Computed values

Within HSE06 hybrid DFT, VWN (vanadium tungsten nitride) in #157 is found to have a calculated E_gap of 0.00 eV.